| compound | functional | remark | maximum possible log10 k∞ at 200 °C, k∞ in s⁻¹ | maximum possible log10 k∞ at 300 °C, k∞ in s⁻¹ | maximum possible log10 k∞ at 400 °C, k∞ in s⁻¹ |
|---|---|---|---|---|---|
| gas-phase reaction OsO → Os + O | a collision-limit estimate on ωB97M-V//PBE0-D3(BJ) | not checked against measurements; unsure, as CCSD(T) disagrees; spin-orbit coupling is treated only roughly; a ground state's spin is unsure | -35.5 | -26.5 | -20.2 |
| gas-phase reaction Sr(MeCp)2 → Sr(MeCp) + MeCp | a collision-limit estimate on ωB97M(2)//PBE0-D3(BJ) | not checked against measurements | -19.7 | -12.8 | -7.9 |
| gas-phase reaction CI2 → CI + I | a collision-limit estimate on CCSD(T)//PBE0-D3(BJ) | not checked against measurements | -5.8 | -2.1 | 0.6 |
| gas-phase reaction ReO3(OtBu) → ReO3 + OtBu | a collision-limit estimate on r2SCAN-D4//PBE0-D3(BJ) | not checked against measurements | -27.1 | -18.9 | -13.2 |